Simulation summary

ScIn4GaN6 (space group Cm), neutral In vacancy (site 1 of 4), 36-atom cell, from the pure elements by r2SCAN meta-GGA => formation enthalpy 6.31 eV
ordered Ga₂Se₁.₅Te₁.₅ (space group #8), point defect Ga_Te⁰ (site 2 of 3), 30-site supercell, all Δμ = 0 relative to the elemental phases by GGA-PBEsol => formation enthalpy 1.58 eV
BiAuSrSe₃ (space group #11), (110) surface plane, 10.8 Å slab by HSE06 hybrid DFT => calculated Eg^dir 1.108 eV
InNiMg (space group #62), (010) surface plane, 8.6 Å slab by r2SCAN meta-GGA => work function 4.06 eV
AlZn₄Au₅ (space group #123), (110) surface plane, 8.9 Å slab by GGA-PBEsol => work function 4.83 eV
Ni₅Si (space group #189), (101̄0) surface plane, 11.0 Å slab by HSE06 hybrid DFT => work function 4.42 eV
AlGaSe₃ (space group #12), two-dimensional structure, 2 layers thick by vdW-DF-C09 => orientationally averaged effective hole mass (harmonic average) 2.623 m_0
Ni₄Co₂Fe₆Mn₃ (space group #2) by N12 (remark: doubtful: it includes the strain energy of another functional's geometry) => ΔEf 0.03 eV/atom
BiIn₃Cu₄ (space group #25) by SG4 => volume 18.8 A^3/atom
CdPb₄S₅ (space group #71) by GGA-PBEsol => volume 24.5 A^3/atom
SnAlMg₁₄ (space group #149), point defect V_Mg⁰ (next to 2 Al and 10 Mg), 48-atom host supercell by r2SCAN meta-GGA => DOS near EF (about ±0.4 eV) 0.415 states/eV per atom
Sn₃IrLa (space group #107), (100) surface plane, 4.8 Å slab by optPBE-vdW => work function 4.15 eV
Hg₄Mg₂Se₃Te₃ (space group #1), point defect Cd_Hg (site 3 of 4), site fraction 1/12 by r²SCAN+SOC (remark: doubtful: it includes the strain energy of another functional's geometry) => substitution energy E_sub -0.81 eV
Ge2S3Se, sheet by r2SCAN meta-GGA => ionization potential (IP) 6.13 eV
CrAg₂Br₆ (space group #148), two-dimensional structure, 2 layers thick by rev-vdW-DF2 (remark: doubtful: the smearing may have much effect on the result) => net spin moment 0.24 μB per atom
TiSTe (space group R-3m) by HSE06+D3(BJ) => calculated bandgap energy 0.00 eV
Ti3AlC (space group R-3m), Re substituting for Al, 1 in 7 by r²SCAN+SOC => substitution energy E_sub 0.92 eV
cubic AlNaCs₂F₆, (110) surface plane, 9.1 Å slab by BEEF-vdW => electron affinity χ 2.56 eV
Cd3ZnS4 (space group Amm2), neutral Zn-on-Cd antisite (site 1 of 2), 32-atom cell by HSE06 hybrid DFT => mean outward relaxation of the nearest neighbours around the defect -0.148 Å, largest host-atom relaxation distance 0.155 Å
PtCo₂Hf₃Ge₃ (space group #38) by PBEsol+DMFT => maximum PM-phase persistent d-shell moment 0.352 μB, highest instantaneous on-site magnetic moment of the d electrons 1.457 μB, quasi-particle mass in units of the bare band mass 1.342
Pt₃Ru, slab model of the (110) surface, thickness ≈ 10 Å, indexed as {100} in the underlying cubic cell by GGA-PBEsol => DOS near EF (about ±0.2 eV) 1.292 states/eV per atom
SnAu₃Mg₂Sr₃ (space group #38) by PET-OMAD-S (machine-learned potential) => volume 25.5 A^3/atom
In₂AgSbTe₂ (space group #36), (110) surface plane, 13.7 Å slab by r2SCAN meta-GGA => calculated Eg^dir 0.677 eV
pyrite-type iridium(IV) oxide, point defect H_O, 6.25% H-doped by vdW-DF2 => DOS near EF (about ±0.4 eV) 0.596 states/eV per atom